According to PET-OMat-S (machine-learned potential), W3GaAl3Ge2 in C2, No. 5 has an average volume per atom of 15 Å³/atom.

According to HSE06 hybrid DFT, CaCo2SiGe in I4mm, No. 107 has a stiffness matrix element C33 of 163.1 GPa, a stiffness matrix element C44 of 83.63 GPa and a Voigt-Reuss-Hill Poisson ratio ν_VRH of 0.195.